crystal; space group; system; method; remark; result
amorphous gallium zinc oxide with an atomic Ga:Zn ratio of 5:1; -; O atom (bonded to 3 Ga at 1.88 to 2.00 Å), defect-free, melt-quenched sample 8; r2SCAN; "such values missed their lab check; a learned potential made the glass"; "quadrupole coupling C_Q of ¹⁷O 4.88 MHz; field-gradient asymmetry η 0.48"
amorphous HfOF2; -; reaction Hf(acac)* + F* + Hacac(g) → Hf(acac)2* + HF(g) at a top Hf atom (originally bonded to 6 F), 1.39 nm² supercell; RPBE//r²SCAN+rVV10; "not checked against measurements; a state may be metastable; one site of one small amorphous model"; reaction energy of the ligand's uptake 1.10 eV
insertion GeCl4(g) + SiHCl(g) → GeCl3SiHCl2(g); -; -; ωB97M-V//ωB97X-D3(BJ); this method missed its lab check on activation energies; activation enthalpy at 298 K (from separated reactants, singlet path) 4.3 kJ/mol
bare CoSi2(111), ending in a Si-Co-Si trilayer; -; ordered monolayer of the phosphonic acid C6H7O3P (R-PO(OH)2 → RPO3H* + ½ H2, R = phenyl), surface density 3.28 molecules per nm², 2 in each cell; BEEF-vdW on rev-vdW-DF2 geometries; not checked against measurements; work function of the uncoated surface 5.37 eV
clean (0001) surface of hexagonal La2O3; -; "O atom (in OH; bonded to H, and to 2 La of the surface; accepting an H bond from O) of reacted H2O2 (split into 2 × OH (on La)), θ = 0.83 nm⁻²"; r²SCAN on r²SCAN+rVV10 geometries; other products may be lower; Bader charge of O (ground state) -1.34 e
ordered Mg0.75Cd0.25Te; P-43m; C_Cd center, ordered alloy; r²SCAN+rVV10; -; "unpaired electrons (charge +2) 0.0; unpaired electrons (charge +1) 1; unpaired electrons (charge 0) 0.0; unpaired electrons (charge -1) 1; unpaired electrons (charge -2) 0.0; local moment on the C atom (charge +1, in its PAW sphere) 0.14 μB"
interstitial hydrogen in amorphous indium tin zinc oxide (In:Sn:Zn = 1:1:1); -; number of atoms: 150, sample index: 5; DD-PBE0 + transition-state theory with r²SCAN prefactors; "a learned potential made the glass; the activation energy is too high, to judge by measurements on In-Ga-Zn oxides"; "log10 of the defect's diffusivity in cm²/s (charge +1, at 100 °C) -19.4; log10 of the defect's diffusivity in cm²/s (charge +1, at 200 °C) -15.3; log10 of the defect's diffusivity in cm²/s (charge +1, at 300 °C) -12.7; log10 of the defect's diffusivity in cm²/s (charge +1, at 400 °C) -11.0"
the second transition state in the aqueous oxidation of the Si-H bond of Si(GeH3)(SiH3)2-H (a cluster model of SiGe) by H2O2; -; "3 further explicit waters, etchant at 1 mol/L, multistep oxidation; at this point: H-O forms, Si-H breaks and O-O breaks"; B3LYP-D4/C-PCM; -; "Si-H distance (bond to the leaving group) 1.547 Å; magnitude of the imaginary frequency 566 cm-1"
Zr diffusion along the coincidence interface of Ru(0001) with Ti-terminated TiN(111); -; surface cell ratio 16:13, misorientation 13.9°, ε1 = 0.3% and ε2 = 0.3% in TiN; r2SCAN; "this method missed its lab check; an idealized interface"; "activation energy including any defect formation (along [2-1-10]) 3.91 eV; activation energy including any defect formation (along [01-10]) 3.91 eV; activation energy in the easiest direction minus the bulk's -0.84 eV; activation energy in the easiest direction minus the bulk's, plus the segregation energy -1.17 eV"
amorphous indium gallium zinc oxide with an atomic ratio of In:Ga:Zn = 2:2:1; -; O atom (neighbours Ga at 1.91 Å (which has 4 O), Zn at 2.02 Å (4 O), Zn at 2.05 Å (4 O), In at 2.15 Å (5 O)), non-defective cell, melt-quench realization 8, spectrum broadened by 1 eV, photon energies calibrated using the experimental ZnO peak; r²SCAN with a full core hole; "not checked against measurements; a learned potential made the glass"; "peak cross-section of the O K-edge absorption (1st of 4 peaks) 1.17 Mb; peak cross-section of the O K-edge absorption (2nd of 4 peaks) 0.79 Mb; peak cross-section of the O K-edge absorption (3rd of 4 peaks) 0.61 Mb; peak cross-section of the O K-edge absorption (4th of 4 peaks) 0.40 Mb"
an extra Zn atom in amorphous HfO2; -; charge +2, mean over cells' lowest sites; r2SCAN; a learned potential made the glass; "Bader charge of Zn 1.32 e; net spin moment 0.0 μB"
Si(100)-(2×1):F with one F per dimer Si atom; -; one impact of a neutral 25 eV Xe atom, 0° incidence, line of flight 1.31 Å from Si located 2.5 Å under the top and 0.63 Å from Si located 3.9 Å under the top, surface temperature 0 K, depths relative to the host's highest atom, below positive; r²SCAN molecular dynamics; one trajectory, not a mean; gain in potential energy (at 675.1 fs) 13.96 eV
amorphous indium gallium zinc oxide with an atomic ratio of In:Ga:Zn = 1:4:1; -; "In atom (bonded to 5 O; 3.63 Å from the defect) at interstitial H (charge +1; as a hydroxyl; nearest metals Ga at 2.3 Å, In at 2.8 Å, Ga at 3.0 Å, Zn at 3.1 Å and Ga at 3.2 Å)"; LAK on r²SCAN geometries; "such values missed their lab check, which had only other elements; a learned potential made the glass; includes a lasting rearrangement of the glass"; quadrupole coupling C_Q of ¹¹⁵In -101 MHz
Si2N2O (disilicon dinitride oxide); -; N primary knock-on atom (PKA), sinoite structure, axes c < b < a, bonded to 3 Si, 200-atom cell at 0 K; r²SCAN molecular dynamics; this method missed its lab check in oxides; "mean threshold displacement energy (for any lasting damage, over 6 random directions) 19.5 eV; lowest threshold displacement energy (for any lasting damage, of 12 directions tried) 15.0 eV; mean threshold displacement energy (for a Frenkel pair, not necessarily of the struck atom, over 6 random directions) 20.2 eV; lowest threshold displacement energy (for a Frenkel pair, not necessarily of the struck atom, of 12 directions tried) 15.0 eV"
amorphous indium gallium zinc oxide with an atomic ratio of In:Ga:Zn = 3:1:1; -; "O atom (bonded to 4 In; 2.68 Å from the defect) at an O vacancy holding two H (charge +2; as one H on metal and a hydroxyl; the missing O was bonded to 3 In and 1 Zn; nearest metals In at 2.1 Å, In at 2.2 Å, Zn at 2.7 Å, In at 2.7 Å and Zn at 2.9 Å)"; LAK on r²SCAN geometries; "such values missed their lab check; a learned potential made the glass"; quadrupole coupling C_Q of ¹⁷O 2.63 MHz
(0001) surface of fluorinated α-Al2O3, 15.3 F atoms/nm²; -; "ligand transfer F* + Al(CH3)3 → CH3* + AlF(CH3)2, which hands CH3 to a top Al atom (originally bonded to 3 O and 3 F; already with 1 CH3 in place of as many F), 1.37 nm² supercell"; ωB97M-V//r²SCAN+rVV10; "not checked against measurements; a surface atom is also pulled from its site; other bonds change too; the product has a lower form"; "reaction energy (from the separated reactants to the separated products) 2.71 eV; desorption energy of the gaseous product 2.47 eV"
β-Si3N4(0001) surface with 6.0 NH2/nm² and 6.0 NH/nm²; -; reaction N-H* + SiHMe(OEt)2 → N-SiHMe(OEt)* + EtOH (first ligand exchange), cell area 1.50 nm²; RPBE//r²SCAN+rVV10; "r2SCAN+rVV10 missed its lab check on barriers; a higher saddle may lie on the way"; "activation barrier (from the adsorbed state) 1.80 eV; transition-state energy (relative to the separated reactants) 2.09 eV; reverse barrier (from the adsorbed products) 0.89 eV; overall barrier (largest rise from any state to a later one, desorption included) 2.09 eV"
the gas-phase reaction CoCp(CO) + Si(OH)3(Si(OH)3) → Co(Si(OH)3)2Cp(CO); -; "second reactant: a molecular model of an oxygen vacancy, which is an Si-Si bond; surface modeled: silica"; ωB97M-V//ωB97X-D3(BJ); not checked against measurements; "reaction enthalpy at 298 K -164.4 kJ/mol; Gibbs energy of reaction at 100 °C and 1 bar -77.4 kJ/mol; Gibbs energy of reaction at 200 °C and 1 bar -54.0 kJ/mol; Gibbs energy of reaction at 300 °C and 1 bar -30.8 kJ/mol; Gibbs energy of reaction at 400 °C and 1 bar -7.6 kJ/mol"
ZnF2(110); -; ligand transfer F* + SiCl(CH3)3 → Cl* + SiF(CH3)3, which hands Cl to a top Zn atom (originally bonded to 5 F), 1.65 nm² cell; r²SCAN+rVV10; -; "Bader charge of the reacting Zn atom at the transition state 1.47 e; Bader charge of the reacting F atom at the transition state -0.81 e; Bader charge of the reacting Si atom at the transition state 2.89 e; Bader charge of the reacting Cl atom at the transition state -0.66 e"
Ge at the Ir(111)/TiN(111) coincidence interface with Ti-terminated TiN; -; A = 1.02 nm² per solute, coincidence lattice of 16:13 surface meshes, azimuthal rotation 13.9°, TiN strained by 0.8% and 0.8%; RPBE; "the same calculation in r2SCAN missed its lab check; an idealized interface, with no sites tried inside the TiN; the conductor would break within itself first"; Rice-Wang change in the work of separation per solute atom (negative if embrittling) (solute on the Ir fracture surface) -1.54 eV
PdSi; Pnma; free-standing 0.57 nm diameter [010] nanowire, 6 atoms per repeat, as Pd3Si3, 300 K, current along the wire; RPBE on rescaled r²SCAN geometries; not checked against measurements; "ballistic conductance (Fermi level shifted by -0.2 eV) 2.39 G₀; ballistic conductance (Fermi level shifted by -0.1 eV) 1.85 G₀; ballistic conductance (Fermi level shifted by +0.1 eV) 2.54 G₀; ballistic conductance (Fermi level shifted by +0.2 eV) 2.98 G₀"
amorphous indium gallium oxide with an atomic In:Ga ratio of 1:2; -; "O atom (bonded to 1 In and 2 Ga; 3.91 Å from the defect) at interstitial H (charge +1; as a hydroxyl; nearest metals Ga at 2.5 Å, Ga at 2.6 Å, Ga at 2.8 Å, Ga at 2.9 Å and In at 3.1 Å)"; HSE06 on r²SCAN geometries; "such values missed their lab check; a learned potential made the glass; includes a lasting rearrangement of the glass"; quadrupole coupling C_Q of ¹⁷O 5.51 MHz
interfacial Co in the Ir(111)/Si3N4(0001) coincidence interface (beta polymorph of Si3N4); -; A = 1.60 nm² per solute, coincidence lattice of 25:3 surface meshes, azimuthal rotation 30°, Si3N4 strained by 3.2% and 3.2%; r2SCAN; "this method missed its lab check; an idealized interface, with no sites tried inside the Si3N4; the fracture surfaces are metastable; includes a transfer of charge that parted faces wouldn't have"; "Rice-Wang change in the work of separation per solute atom (negative if embrittling) (solute on the Si3N4 fracture surface) 0.88 eV; change in the work of separation per area (solute on the Si3N4 fracture surface) 0.09 J/m²"
clean Ir(111) surface; -; "O atom (in C3NiO3; bonded to C; O-C 1.14 Å) of the adsorbed product of the step Ni(CO)4 → Ni(CO)3* + CO*, θ = 0.98 nm⁻²"; PBEsol ΔSCF on r²SCAN+rVV10 geometries; "its lab check passed, but had no case like this; the product may have lower forms; a charge-transfer final state, so the main line may lie higher"; core-level O 1s binding energy (from the Fermi level, calibrated to one measured line) 532.54 eV
V_O with added S near the a-HfO2/a-In2O3 interface; -; at a depth of 1.0 Å in amorphous HfO2 from interface 1; TASK; "one site in one model; a metastable level in HSE06; includes a wider rearrangement of the stack; its depth differs with its charge; the same calculation in HSE06 missed its lab check"; transition level above valence band of amorphous In2O3 (+6/+4) 0.84 eV
aqueous conversion of [Sn(C2H6O7P2)(OH)(H2O)]⁻ (distorted seesaw, singlet, ligand bound by 2 phosphoryl O, protonated at alcohol O and phosphoryl O ×2) to [Sn(C2H5O7P2)(H2O)2]⁻ (seesaw, singlet, ligand bound by 2 phosphoryl O, protonated at alcohol O and phosphoryl O); -; "balanced by liquid water; ligand, in any protonation state: 1-hydroxyethane-1,1-diphosphonate"; PBE0-D3(BJ)/SMD//B3LYP-D4 with no outer waters; not checked against measurements; standard Gibbs energy change at 25 °C 4.3 kJ/mol
vapor-phase conversion of Hf(CH3)Cl3 and Al(CH3)3 into Hf(CH3)2Cl2 and Al(CH3)2Cl by exchange of ligands; -; -; collision-limit rate theory on PW6B95-D3(BJ)//ωB97X-D3(BJ); "not checked against measurements; no saddle was found, and the real rate may be far lower"; "log10 of an upper bound on the rate constant in cm³ molecule⁻¹ s⁻¹ (100 °C, high-pressure limit) -12.3; log10 of an upper bound on the rate constant in cm³ molecule⁻¹ s⁻¹ (200 °C, high-pressure limit) -11.4; log10 of an upper bound on the rate constant in cm³ molecule⁻¹ s⁻¹ (300 °C, high-pressure limit) -10.9; log10 of an upper bound on the rate constant in cm³ molecule⁻¹ s⁻¹ (400 °C, high-pressure limit) -10.5"
3.7 Br/nm² adsorbed on the initially bare 4H-SiC (11-20) surface; -; reaction Br(g) → Br(surface), 1.07 nm² supercell; r²SCAN+rVV10; this method missed its lab check on metals; mean reaction energy (from zero up to this coverage) -3.17 eV
diamond-cubic germanium; -; V_Ge-H_i pair, at the measured lattice, charge -2, spin 1/2, about Cs symmetry, nucleus: Ge with 3 Ge at 2.47 to 2.54 Å and 1 H at 2.64 Å, with the most spin, mean of 2 alike; DD-PBE0 on HSE06 geometries; "probably depends on the cell's size; sensitive to the k-mesh; the isotropic part lacks core polarization"; "isotropic ⁷³Ge hyperfine coupling a -135 MHz; axial ⁷³Ge hyperfine coupling b (A∥ = a + 2b) -5.31 MHz"
unpassivated tetragonal W2N(001) slab with the β-Mo2N structure; -; ordered monolayer of the phosphonic acid C8H19O3P (R-PO(OH)2 → RPO3H* + ½ H2, R = octyl), surface density 3.64 molecules per nm², 2 in each cell; BEEF-vdW on rev-vdW-DF2 geometries; not checked against measurements; work function of the uncoated surface 4.18 eV
amorphous indium zinc oxide with an atomic In:Zn ratio of 5:1; -; "Zn atom (bonded to 5 O; to 4 O without the defect; 3.35 Å from the defect) at an O vacancy holding two H (charge 0; as two H on metals; the missing O was bonded to 3 In; nearest metals In at 1.8 Å, In at 2.2 Å, In at 2.3 Å, In at 3.1 Å and In at 3.3 Å)"; r2SCAN; "not checked against measurements; a learned potential made the glass; includes a lasting rearrangement of the glass; with the core hole its sign may differ"; "initial-state Zn 1s binding-energy shift (relative to its element's mean in the defect-free film) -0.02 eV; initial-state Zn 1s binding-energy shift (relative to the same atom without the defect) -0.05 eV"
Mo(110) slab with a p(2×1) array of O adatoms in threefold-coordinated hollows (½ monolayer); -; "Cl atom (in Cl4W; bonded to W, and to Mo of the surface) of reacted WCl5 (split into Cl4W (on Mo and O) and Cl (on Mo)), θ = 0.89 nm⁻²"; RPBE ΔSCF on r²SCAN+rVV10 geometries; "its lab check passed, but had no case like this; other products may be lower"; core-level Cl 2p3/2 binding energy (from the Fermi level, calibrated to one measured line) 198.90 eV